First-principles data

We ran r²SCAN-D4//ωB97X-D3(BJ) on the gas-phase reaction (cod)Ir(acac) + SiH2Cl2 → (cod)Ir(SiHCl2) + acacH (Hacac: acetylacetone (enol), acac: acetylacetonate, cod: 1,5-cyclooctadiene) (remark: not checked against measurements) and found that its singlet TS enthalpy at 298 K with respect to the isolated reactants (step 1 of 2) is 2.5 kJ/mol.

When the gas-phase ligand swap Zr(N(CH3)2)4 + SiH2Cl2 → Zr(N(CH3)2)3Cl + SiH2ClN(CH3)2 is calculated with ωB97M-V//ωB97X-D3(BJ) (remark: not checked against measurements), the singlet TS enthalpy at 298 K with respect to the isolated reactants (step 2 of 2) is -45.4 kJ/mol.

We ran r²SCAN-D4//ωB97X-D3(BJ) on the gas-phase ligand-exchange reaction WOF4 + Al(C2H5)3 → WO(C2H5)F3 + Al(C2H5)2F (remark: not checked against measurements) and found that its singlet TS enthalpy at 298 K with respect to the isolated reactants (step 2 of 2) is -60.1 kJ/mol.

We ran r²SCAN-D4//ωB97X-D3(BJ) on the gas-phase ligand-exchange reaction RhCl3 + GeH4 → RhHCl2 + GeH3Cl (remark: not checked against measurements; a ground state's spin is unsure; a lower saddle may exist) and found that its singlet TS enthalpy at 298 K with respect to the isolated reactants (step 1 of 2) is -50.9 kJ/mol.

We ran CCSD(T)//ωB97X-D3(BJ) on the bimolecular gas-phase abstraction step GeH3 + MoO2Cl2 → GeH3Cl + MoO2Cl (remark: the same calculation in ωB97M-V missed its lab check on activation energies; the saddle lies below the separated products; part of the path wasn't followed, so the barrier may be higher; its basis overbinds saddles with such heavy atoms, so the barrier is probably too low) and found that its transition-state enthalpy at 298 K (relative to the separated reactants, doublet path) is -10.7 kJ/mol.

When the gas-phase reaction Hf(CH3)2Cp2 + SiCl(OSiH3)3 → Hf(CH3)2CpCl + Si(OSiH3)3(cyclo[CHCHCHCHCH]) (second reactant: a molecular model of a chloride; surface modeled: silica) is calculated with ωB97M-V//ωB97X-D3(BJ) (remark: not checked against measurements), the singlet TS enthalpy at 298 K with respect to the isolated reactants (step 2 of 2) is 137.7 kJ/mol.

When the gas-phase ligand exchange Pt(MeCp)(CH3)3 + Al(C2H5)3 → Pt(C2H5)(MeCp)(CH3)2 + Al(C2H5)2(CH3) is calculated with ωB97M-V//ωB97X-D3(BJ) (remark: not checked against measurements; a lower saddle may exist), the singlet TS enthalpy at 298 K with respect to the isolated reactants (step 1 of 2) is 63.9 kJ/mol.

We ran PW6B95-D3(BJ)//ωB97X-D3(BJ) on the gas-phase ligand-exchange reaction TaH(CH3)2Cl2 + AlH3 → TaH2(CH3)Cl2 + AlH2(CH3) (remark: not checked against measurements) and found that its singlet TS enthalpy at 298 K with respect to the isolated reactants (step 2 of 2) is -45.0 kJ/mol.

We ran PBE0-D3(BJ)//ωB97X-D3(BJ) on the oxidative addition reaction Ru(CO)3 + GeH4 → RuH(GeH3)(CO)3 in the gas phase (remark: the same calculation in ωB97M-V missed its lab check on activation energies) and found that its singlet TS enthalpy at 298 K with respect to the isolated reactants (step 2 of 2) is -123.7 kJ/mol.

When the gas-phase addition reaction between Nb((CH3)3CN)(N(CH3)2)3 and BCl3 that gives Nb(BCl2NC(CH3)3)(N(CH3)2)3Cl is calculated with PBE0-D3(BJ)//ωB97X-D3(BJ) (remark: not checked against measurements), the singlet TS enthalpy at 298 K with respect to the isolated reactants (step 1 of 2) is -5.5 kJ/mol.

We ran ωB97M-V//ωB97X-D3(BJ) on the gas-phase insertion MoH2(EtCp)2 + SiH2 → MoH(EtCp)2(SiH3) (remark: this method missed its lab check on activation energies) and found that its singlet TS enthalpy at 298 K with respect to the isolated reactants (step 1 of 2) is -96.8 kJ/mol.

When the gas-phase ligand exchange Rh(Me-amd)(CO)2 + AlCl3 → RhCl(CO)2 + Al(Me-amd)Cl2 (Me-amd: N,N'-dimethylacetamidinate) is calculated with PW6B95-D3(BJ)//ωB97X-D3(BJ) (remark: not checked against measurements), the singlet TS enthalpy at 298 K with respect to the isolated reactants (step 1 of 2) is -147.2 kJ/mol.